Computed values

- Ti4InSbN2 (space group P-6m2), (11-20) surface, 4.7 Å film: r²SCAN+D3(BJ)-ATM work function 3.85 eV
- (100) Ta4CS5 surface (space group C2/m), 21.9 Å thick: r²SCAN (remark: doubtful) work function 4.09 eV
- (100) SrZn2Sn2 surface (space group P21/m), 18.7 Å thick: r²SCAN work function 3.61 eV
- ScTi4Ir5 (space group P4/mmm), (110) surface, 8.3 Å film: HSE06 work function 4.44 eV
- (10-10) RuCo3 surface (space group P-3m1), 8.9 Å thick: HSE06 work function 4.52 eV
- (110) YScIrZn surface (space group F-43m), 7.1 Å thick: HSE06 work function 3.52 eV
- Ta5Ga3, film, in (100) orientation,, thickness: approx. 10 Å: LDA work function 4.41 eV
- 2H-NbTe2 (space group P63/mmc), 2D sheet, 2L: r²SCAN+rVV10 work function 5.27 eV
- (11-20) CsNdS2 surface (space group R-3m), 4.2 Å thick: PBEsol work function 3.69 eV
- (11-20) Ca2BiS surface (space group R-3m), 6.0 Å thick: r²SCAN work function 2.23 eV
- ZrTi2V2N5 (space group I4/mmm), (110) surface, 8.5 Å film: r²SCAN+rVV10 work function 2.83 eV
- (10-10) ZrCuAl surface (space group P-62m), 17.0 Å thick: r²SCAN+D3(BJ)-ATM work function 3.55 eV
- (001) fcc Rh surface, 17.0 Å thick: WC work function 5.21 eV [lab value: Rh (fcc, Fm-3m): work function 4.8 eV (photoelectric)]
- ZrRhGe (space group Pnma), (010) surface, 8.0 Å film: r²SCAN work function 4.31 eV
- (001) YRuO4 surface (space group P21/c), 3.6 Å thick: HSE06 work function 5.17 eV
- (10-11) Nb6Cu7 surface (space group R-3m), 8.4 Å thick: HISS work function 3.79 eV
- (110) CaNbRh2 surface (space group P4/mmm), 11.1 Å thick: r²SCAN work function 3.51 eV
- (101) YScAs surface (space group P4/nmm), 14.4 Å thick: GAM work function 2.74 eV
- BaSr2Ga2Si2, film, in (010) orientation,, slab thickness of about 12 Å, indexed in the ordered cell, Ba atoms nearest the surface replaced with Na: r²SCAN work function 3.29 eV
- (101) Co5Ga4Al surface (space group P4/mmm), 11.1 Å thick: LDA work function 4.19 eV
- Rh5Al, film, in (101) orientation,, approx. thickness: 11 Å, orientation: {331} (parent cubic basis), substitution: Ir for outermost Rh: r²SCAN work function 4.86 eV
- (10-10) LaRu2NiGa4 surface (space group R-3m), 6.0 Å thick: HSE12s work function 3.88 eV
- (110) Zr4FeGa surface (space group P4/mcc), 4.6 Å thick: HISS work function 3.42 eV
- Co4Pd2Ni (space group R3m), (11-20) surface, 3.9 Å film: PBEsol work function 4.68 eV
- (110) MgZr4Zn surface (space group P4/mmm), 4.4 Å thick: HSE06 work function 3.62 eV
- (100) CoNi2Al4 surface (space group C2/m), 8.7 Å thick: SOGGA work function 4.25 eV
- SrMgAg, film, in (100) orientation,, slab thickness of about 8 Å, indexed in the ordered cell, Ag atoms nearest the surface replaced with Au: PBEsol work function 3.47 eV
- (10-10) Y3Au2Ag3 surface (space group P-62m), 19.1 Å thick: HSE06 work function 3.37 eV
- (001) PdIn surface (space group P213), 5.2 Å thick: r²SCAN work function 4.45 eV
- (001) Ir8Al surface (space group I4/mmm), 3.8 Å thick: r²SCAN work function 5.49 eV
- (100) Zr2Rh2Ag surface (space group P4/mbm), 3.7 Å thick: HSE06 work function 3.89 eV
- SrZn3 (space group C2/m), (100) surface, 6.1 Å film: r²SCAN work function 2.61 eV